{"formula": "AgAl3", "sg": "Pmmn", "xc": "DFT (r2SCAN)", "absorption of a small sphere in water (400 to 700 nm) [μm²/μm³]": 4.8, "absorption of a small sphere in water (700 to 1350 nm) [μm²/μm³]": 1.5}
{"formula": "Rh5ZnIn4", "sg": "P4/mmm", "xc": "DFT (r2SCAN)", "absorption of a small sphere in water (400 to 700 nm) [μm²/μm³]": 18, "absorption of a small sphere in water (700 to 1350 nm) [μm²/μm³]": 6.3}
{"formula": "BaLaCu10", "sg": "Pmmm", "xc": "DFT (r2SCAN)", "absorption of a small sphere in water (400 to 700 nm) [μm²/μm³]": 25, "absorption of a small sphere in water (700 to 1350 nm) [μm²/μm³]": 4.4}
{"formula": "Y8Ru3Pt2", "sg": "Cmmm", "xc": "DFT (r2SCAN)", "absorption of a small sphere in water (400 to 700 nm) [μm²/μm³]": 20, "absorption of a small sphere in water (700 to 1350 nm) [μm²/μm³]": 6.9}
{"formula": "SrLa2InO", "sg": "P4/mmm", "xc": "r2SCAN+rVV10", "absorption of a small sphere in water (400 to 700 nm) [μm²/μm³]": 25, "absorption of a small sphere in water (700 to 1350 nm) [μm²/μm³]": 5.1}
{"formula": "CaCuAu4", "sg": "C2/m", "xc": "DFT (r2SCAN)", "absorption of a small sphere in water (400 to 700 nm) [μm²/μm³]": 24, "absorption of a small sphere in water (700 to 1350 nm) [μm²/μm³]": 4.6}
{"formula": "Ta2Rh5Ge", "sg": "Pbam", "xc": "DFT (r2SCAN)", "absorption of a small sphere in water (400 to 700 nm) [μm²/μm³]": 6.5, "absorption of a small sphere in water (700 to 1350 nm) [μm²/μm³]": 3.3}
{"formula": "NiRh2Sn4", "sg": "C2/m", "xc": "DFT (r2SCAN)", "absorption of a small sphere in water (400 to 700 nm) [μm²/μm³]": 15, "absorption of a small sphere in water (700 to 1350 nm) [μm²/μm³]": 4.6}
{"formula": "Ni2B", "sg": "C2/m", "xc": "DFT (r2SCAN)", "absorption of a small sphere in water (400 to 700 nm) [μm²/μm³]": 17, "absorption of a small sphere in water (700 to 1350 nm) [μm²/μm³]": 5.4}
{"formula": "PdIrTe3", "sg": "Cmc21", "xc": "DFT (r2SCAN)", "absorption of a small sphere in water (400 to 700 nm) [μm²/μm³]": 14, "absorption of a small sphere in water (700 to 1350 nm) [μm²/μm³]": 6.4}
{"formula": "Mg2Pd8As", "sg": "Immm", "xc": "DFT (r2SCAN)", "absorption of a small sphere in water (400 to 700 nm) [μm²/μm³]": 20, "absorption of a small sphere in water (700 to 1350 nm) [μm²/μm³]": 4.7}
{"formula": "Pd6Zn2As", "sg": "P42/mnm", "xc": "DFT (r2SCAN)", "absorption of a small sphere in water (400 to 700 nm) [μm²/μm³]": 19, "absorption of a small sphere in water (700 to 1350 nm) [μm²/μm³]": 5.6}
{"formula": "ErFe2B2", "sg": "I4/mmm", "xc": "DFT (r2SCAN)", "absorption of a small sphere in water (400 to 700 nm) [μm²/μm³]": 15, "absorption of a small sphere in water (700 to 1350 nm) [μm²/μm³]": 5.4}
{"formula": "Sr2Pt3Ge5", "sg": "Ibam", "xc": "DFT (r2SCAN)", "absorption of a small sphere in water (400 to 700 nm) [μm²/μm³]": 20, "absorption of a small sphere in water (700 to 1350 nm) [μm²/μm³]": 5.6}
{"formula": "YNi2Ge3", "sg": "I4/mmm", "xc": "DFT (r2SCAN)", "absorption of a small sphere in water (400 to 700 nm) [μm²/μm³]": 16, "absorption of a small sphere in water (700 to 1350 nm) [μm²/μm³]": 6.8}
{"formula": "LaYMg6", "sg": "R-3m", "xc": "DFT (r2SCAN)", "absorption of a small sphere in water (400 to 700 nm) [μm²/μm³]": 17, "absorption of a small sphere in water (700 to 1350 nm) [μm²/μm³]": 5.2}